Calculated properties

| Formula | Symmetry | System | experimental value | Method | Remark | Result |
|---|---|---|---|---|---|---|
| Cs2MnF5 | P4/mmm | Co substituting for Mn, 1 in 4 | - | r²SCAN | not the ground state | lattice parameter a 6.457 Å; c-axis length 4.144 Å; volume change per atom -0.315 % |
| aluminum tetraoxycarbide | Cmc21, orthorhombic | Ta_Al (site 3 of 3), 1 in 16 | - | HSE | - | lattice parameter a 5.821 Å; lattice parameter b 8.528 Å; c-axis length 9.135 Å; average distance from the dopant site to its 4 nearest neighbors 2.005 Å; volume change per atom 1.655 % |
| Ta2Se | P4/nmm, tetragonal | Ge_Ta (13-fold site), 12.5% Ge | - | r2SCAN+D3(BJ) | - | lattice parameter a 3.394 Å; c-axis length 9.756 Å; average distance from the dopant site to its 13 nearest neighbors 2.972 Å; volume change per atom 0.274 % |
| Cu2ZnGeTe4 | I-4 | Fe substituting for Ge, 1 in 4 | - | r²SCAN | - | lattice parameter a 6.006 Å; c-axis length 11.98 Å; average distance from the dopant site to its 4 nearest neighbors 2.591 Å; volume change per atom -0.679 % |
| ZrS2I2 | - | Cl_I in a sheet, 1 in 12 | - | HSE | - | lattice parameter a 7.289 Å; lattice parameter b 12.36 Å; thickness between the outermost atoms 3.991 Å; average distance from the dopant site to its 2 nearest neighbors 2.626 Å; per-atom area change ΔA/A_0 -1.451 % |
| SnSb3Te6 | - | Cl_Te (site 3 of 6) in a sheet, 1 in 12 | - | r²SCAN | - | lattice parameter a 4.276 Å; lattice parameter b 7.408 Å; thickness between the outermost atoms 7.467 Å; average distance from the dopant site to its 6 nearest neighbors 3.189 Å; per-atom area change ΔA/A_0 -0.058 % |
| Ca2Cu3Zn | Fmmm | - | - | r²SCAN | - | lattice parameter a 7.889 Å; lattice parameter b 8.396 Å; c-axis length 14.52 Å |
| AgZnIn | P3m1, trigonal | - | - | GGA-PBEsol | - | lattice parameter a 3.095 Å; c-axis length 6.692 Å; ρ 8.619 g/cc; average nearest-neighbor distance 2.769 Å; mean interatomic distance between indium and its 12 nearest neighbouring atoms 3.021 Å |
| GaAlP2 | P21/m, monoclinic | - | - | r²SCAN | - | lattice parameter a 6.670 Å; lattice parameter b 3.853 Å; c-axis length 6.822 Å |
| In4Ga3Sb7 | Cm, monoclinic | - | - | r²SCAN | - | lattice parameter a 7.816 Å; lattice parameter b 4.506 Å; c-axis length 25.99 Å |
| Sc3Rh2Pt | P4/mmm, tetragonal | Ti_Sc (next to 4 Pt and 4 Rh), 16.7% Ti | - | r²SCAN | doubtful: the k-mesh, or the interpolation on it, may be too coarse | lattice parameter a 3.250 Å; c-axis length 9.454 Å |
| ThSiSe | I4/mmm, tetragonal | Sb_Si, 1 in 10 | - | r²SCAN | - | lattice parameter a 4.039 Å; c-axis length 17.65 Å; average distance from the dopant site to its 8 nearest neighbors 3.087 Å; volume change per atom 1.281 % |
| TaWS2Te2 | P-6m2, hexagonal | - | - | r2SCAN+D3(BJ) | - | lattice parameter a 3.409 Å; c-axis length 13.20 Å |
| chalcopyrite CuInSe2 | I-42d | Li substituting for In, 1 in 10 | - | r²SCAN | - | lattice parameter a 5.773 Å; c-axis length 11.64 Å; average distance from the dopant site to its 4 nearest neighbors 2.522 Å; volume change per atom -1.256 % |
| delta-Al3Ni2 | P-3m1 | As substituting for Al (11-fold site), 1 in 18 | - | r²SCAN | - | lattice parameter a 4.006 Å; c-axis length 4.852 Å; average distance from the dopant site to its 11 nearest neighbors 2.670 Å; volume change per atom 0.006 % |
| Sn3S2Se4 | P-3m1, trigonal | - | - | r2SCAN+D3(BJ) | - | lattice parameter a 3.771 Å; c-axis length 18.40 Å |
| potassium germanium chloride | P-1, triclinic | - | - | HSE | - | lattice parameter a 5.718 Å; lattice parameter b 7.048 Å; c-axis length 8.114 Å |
| Sc4In3N7 | Immm, orthorhombic | Si_In (site 2 of 2), 1 in 6 | - | r²SCAN | - | lattice parameter a 3.197 Å; lattice parameter b 4.539 Å; c-axis length 22.27 Å; average distance from the dopant site to its 6 nearest neighbors 2.031 Å; volume change per atom -3.145 % |
| scheelite-type lutetium orthovanadate | - | Cu_V, 1 in 4 | - | r²SCAN | - | lattice parameter a 4.986 Å; c-axis length 10.95 Å; average distance from the dopant site to its 4 nearest neighbors 1.782 Å; volume change per atom 0.231 % |
| diphosphorus trisulfide | P21/c, monoclinic | - | - | HSE06+D3 | - | lattice parameter a 4.523 Å; lattice parameter b 10.02 Å; c-axis length 11.48 Å; ρ 2.188 g/cc; average nearest-neighbor distance 2.110 Å; angle between the a and c axes of the conventional cell 112.7 degrees |
| PtAu3 | Pmm2 | - | - | r²SCAN | - | lattice parameter a 2.840 Å; lattice parameter b 4.825 Å; c-axis length 4.943 Å |
| YMn3Al4O12 | Im-3, cubic | - | - | r²SCAN | not the ground state | lattice parameter a 7.166 Å |
| CdI2-type hafnium ditelluride | - | - | a = 3.949, c = 6.651 Å (octahedral coordination) | rVV10 | - | lattice parameter a 4.011 Å; c-axis length 6.758 Å |
| C54-titanium disilicide | - | Ni_Ti, 1 in 12 | - | r²SCAN | - | lattice parameter a 4.742 Å; lattice parameter b 8.212 Å; c-axis length 8.515 Å; average distance from the dopant site to its 10 nearest neighbors 2.668 Å; volume change per atom -0.997 % |